First-principles data

gaseous Y(vinyl)3⁺ (doublet, rearranged, cation of: trivinylyttrium) was studied in ωB97X-D3(BJ), where its shortest Y-C distance equals 2.222 Å.